Computed values

## wurtzite CdSe (P63mc), F on Se's site
HSE06 results
distance from the F atom to its nearest neighbour, Cd (charge +1): 2.37 Å
displacement of the F atom from the lattice site (charge +1): 0.56 Å